Simulation summary

## pyrite-type OsTe2
r2SCAN results
ΔHf: -0.13 eV per atom

## pyrochlore Ti2Lu2O7 [Fd-3m]
r2SCAN results
ΔHf: -3.60 eV per atom

## cubic TiCaO3 [Pm-3m]
r2SCAN results
ΔHf: -3.38 eV per atom
lab value: TiCaO3 (perovskite, Pnma): formation enthalpy = -397 kcal/mol (298 K)

## ZrBr [R-3m], without spin polarization
r2SCAN results
ΔHf: -1.18 eV per atom

## Zn2Rh3Si [Cmmm]
r2SCAN results
ΔHf: -0.69 eV per atom

## Sn7CrO16 [R-3]
r²SCANh results
ΔHf: -1.75 eV per atom

## ordered SiTe0.25S0.75 [Pmn21]
r²SCAN+rVV10 results
ΔHf: 0.14 eV per atom

## InCd4Ag7Ge4S16 [P1]
r²SCANh results
ΔHf: -0.46 eV per atom

## Co3Pt7 [P4/mmm]
r²SCAN+rVV10 results
ΔHf: -0.13 eV per atom

## Mg4Bi2O9 [P1], without spin polarization
r2SCAN results
ΔHf: -2.02 eV per atom

## Zr2AsTe2 [R-3m]
vdW-DF3-opt2 results
ΔHf: -1.04 eV per atom

## Sn16Cu47Co [Cm]
r2SCAN results
ΔHf: 0.04 eV per atom